DFT results

one Zn atom on a free-standing octahedral (1T) SnS2 monolayer missing one S atom from its upper face was studied in r2SCAN+rVV10 (remark: this method missed its lab check; may not be converged), where its ΔE_TS for atom permeation, referenced to the gas-phase atom equals -0.40 eV, its energy change on moving one Zn atom from the bulk to the transition state for crossing the sheet equals 1.28 eV and its energy at the through-sheet saddle point with respect to an adatom on the defect-free sheet equals 0.77 eV.
The etch step HCl(g) → Cl (on 2 Zn) + H (on 1 O) (HCl splitting its H-Cl bond, starting over In and O) on clean a-InGaZnO4 (lateral cell area of 1.16 nm²) was studied in r2SCAN+rVV10 (remark: one patch of a glass that a learned potential made), where its difference in zero-point vibrational energy between the product and the separated reactants equals 0.17 eV.
Within PBE0-D3(BJ), gaseous YCl3(py) (py: pyridine) is found to have an electric dipole moment of 8.37 D, a highest occupied molecular orbital (HOMO) energy of -8.35 eV, a calculated HOMO-LUMO separation of 5.75 eV, a ZPE correction to the electronic energy of 247.0 kJ/mol, a standard molar entropy S°_m(298 K) of 474 J/(mol K) and a strongest IR band position (harmonic) of 360 cm-1.
Within HSE06 hybrid DFT, one added water molecule (whole or as two hydroxyls) in amorphous In-Zn oxide (In:Zn = 1:2) (remark: a learned potential made the glass; not checked against measurements, and a related check on crystals missed) is found to have a standard deviation over sites beside voids of the energy as two hydroxyls less that as the whole molecule of 0.41 eV.
Mg-doped wurtzite ZnO with Mg on 16.7% of cation sites ((0001) layer biaxially strained by 0%, one Zn40Mg8O48 quasirandom cell, no configurational averaging) was studied in r2SCAN+rVV10, where its mean Born effective charge of Zn, ⊥ c equals 2.05 e, its mean Born effective charge of zinc parallel to the c axis equals 2.10 e, its mean Born effective charge of Mg, ⊥ c equals 1.91 e, its mean Born effective charge of magnesium parallel to the c axis equals 1.97 e, its mean Born effective charge of O, ⊥ c equals -2.02 e and its mean Born effective charge of oxygen parallel to the c axis equals -2.08 e.
Within r2SCAN meta-GGA, an O atom (bonded to 2 In and 1 Zn; 2.61 Å from the defect) at an O vacancy holding one H (charge -1; as H on metal; the missing O was bonded to 3 In and 1 Zn; nearest metals Zn at 1.8 Å, In at 1.8 Å, In at 2.2 Å, Zn at 2.9 Å and In at 3.2 Å) in a-In-Zn-O (cation ratio In:Zn = 2:1) (remark: such values missed their lab check; a learned potential made the glass; it may ionize in a larger cell; metals trap two of the electrons, and in HSE06 such forms are almost never as stable as charge +1) is found to have a ¹⁷O quadrupole coupling constant (C_Q) of 3.72 MHz and a quadrupolar asymmetry parameter η_Q of 0.19.
Within transition-state theory on RPBE//r2SCAN+rVV10, the etch step (*Si)2(*SiF)SiF + H2O(g) → (*Si)2(*SiF)Si(OH) + HF(g) (H2O replacing F) on silicon (100) surface in the 2×1 reconstruction with one fluorine atom at each end of every dimer (periodic slab with a lateral area of 1.18 nm²) (remark: r2SCAN+rVV10 missed its lab check on barriers) is found to have a base-10 logarithm of the reaction rate in s⁻¹ per unoccupied site, starting from the gaseous reactant at 1 Torr and 25 °C of -15.5, a base-10 logarithm of the reaction rate in s⁻¹ per unoccupied site, starting from the gaseous reactant at 1 Torr and 250 °C of -7.9 and a base-10 logarithm of the reaction rate in s⁻¹ per unoccupied site, starting from the gaseous reactant at 1 Torr and 600 °C of -3.7.
Within transition-state theory on r2SCAN+rVV10, the reaction APTES → SiC9H23NO3* (in which the surface's N-Si bond parts; APTES = (3-aminopropyl)triethoxysilane) on a-Si3N4 slab terminated by NH2 (4.3 nm⁻²) and NH (4.3 nm⁻²) (1.16 nm² supercell, gas pressure 10 Pa) (remark: this method missed its lab check on sticking probabilities; crowded by its periodic images; its edge-sharing tetrahedra may be unusually reactive; one patch of a glass that a learned potential made; the slab has a lower form; with estimated vibrations) is found to have an activation energy for reaction out of the adsorbed state from the Arrhenius equation at 250 °C of 1.50 eV, a lg(A/s⁻¹) for the forward reaction of the adsorbed reactant, T = 250 °C of 14.5, a log10 of the rate constant from the adsorbed state in s⁻¹ at 250 °C of 0.0 and a log10 of the site-normalised forward rate (s⁻¹) at 250 °C, reverse step neglected of -4.4.